We ran DFT-r2SCAN on triclinic Na$_{4}$TeO$_{5}$ (No. 2) and found that its shear modulus is 45 GPa and its Young's modulus E is 110 GPa.
When rhombohedral WB$_{6}$O$_{12}$ (No. 148) is calculated with DFT-HSE06, the theoretical direct gap E$_{g}$^dir is 4.98 eV.
We ran strained cells' stresses (r2SCAN) on Sn17Ge6 (I-43m) (temperature: 300, bands: hse06, carriers: holes, doping: 19) and found that its longitudinal elastic constant c$_{l}$ (input to AMSET) is 75 GPa.
When rhombohedral NiPdO$_{3}$ (No. 148) (gap: own, wavelength: 496, thickness: 200) is calculated with r2SCAN+U with independent particles and r2SCAN+U's gap, where absorption reaches 1 per μm (remark: by direct transitions alone, 0.14 eV above the indirect gap), the absorption onset (α = 1 μm⁻¹) is 1.85 eV.
When rhombohedral KGdO$_{2}$ (No. 166) (temperature: 300) is calculated with Boltzmann equation in PET-OMat, on a structure that the potential relaxed and DFT didn't, the directionally averaged lattice contribution to the thermal conductivity at 300 K (MLFF + BTE) is 5.92 W m-1 K-1, the largest principal value of the lattice thermal conductivity tensor at 300 K (machine learning interatomic potential, phonon BTE) is 7.58 W m-1 K-1, the κ$_{L}$ along the lowest-κ direction at 300 K (MLIP, BTE) is 2.60 W m-1 K-1, the κ$_{ph}$ anisotropy ratio (max/min, 300 K, MLFF + BTE) is 2.91, the directionally averaged lattice thermal conductivity κ$_{L}$ of the isotopically pure crystal at 300 K from the phonon BTE with an ML potential is 5.98 W m-1 K-1 and the average fractional linewidth Γ/ω at T = 300 K from the phonon BTE with an ML potential is 2.89 %.
We ran DFT-r2SCAN on tetragonal RbNaMgSb (No. 129) and found that its crystal density is 2.95 g/cc, its energy above the convex hull of competing phases is 41 meV atom⁻¹, its cohesive energy per atom is 2.04 eV atom⁻¹ and its Fermi-level density of states is 0.15 per eV per atom.
When trigonal Ba$_{3}$CaMg$_{5}$Bi$_{6}$ (No. 157) (wavelength: 980, thickness: 1000, diameter: 20, bias: 1, gap: G0W0, bands: hse06) is calculated with G₀W₀@r2SCAN, with r2SCAN's spin-orbit correction, the theoretical photodiode E$_{g}$ is 0.89 eV.
We ran full matrix elements in PBEsol, on HSE06's bands on tetragonal ZnAl$_{2}$SnAs$_{4}$ (No. 82) (carriers: electrons) and found that its mobility of electrons from a full-matrix-element calculation is 1700 cm2/V·s.
When cubic SrCaNi$_{2}$H$_{6}$ (No. 225) is calculated with DFT-r2SCAN, the bulk modulus B$_{0}$ is 94 GPa.
When cubic Li$_{4}$SiSb$_{3}$ (No. 229) is calculated with DFT-r2SCAN, the formation energy per atom is -0.23 eV atom⁻¹.
When orthorhombic TaIrAl (No. 63) is calculated with DFT-r2SCAN, the formation energy per atom is -0.68 eV atom⁻¹.
When LiTi3N4 (C2/m) is calculated with DFT-r2SCAN, the atomic volume is 9.3 Å³/atom.
When chalcopyrite CuGaTe2 (I-42d) is calculated with r2SCAN+rVV10, the shear modulus is 28 GPa and the Young's modulus E is 73 GPa. Measurements on it find a Young's modulus of 60.4 GPa (chalcopyrite, ultrasound).
We ran r2SCAN+rVV10 on tetragonal HgAsP (No. 95) and found that its atomic volume is 23.3 Å³/atom.
When CaRe2N4 (Pnnm) (temperature: 300) is calculated with Boltzmann equation in r2SCAN, the average lattice thermal conductivity at 300 K from the Boltzmann transport equation with r2SCAN is 24.62 W m-1 K-1, the κ$_{lat}$ along the lowest-conductivity axis (T = 300 K, BTE, r²SCAN) is 5.31 W m-1 K-1, the max-to-min anisotropy ratio of the phonon thermal conductivity at 300 K from r²SCAN BTE calculations is 6.50, the average frequency-normalised phonon linewidth at 300 K (Boltzmann transport, r2SCAN) is 0.82 % and the relative coherence contribution to the lattice thermal conductivity at 300 K (BTE, r2SCAN) is 0.58 %.
We ran DFT-r2SCAN on tetragonal BeZn$_{2}$GeP$_{2}$Se$_{2}$ (No. 115) and found that its bulk modulus B$_{0}$ is 78 GPa.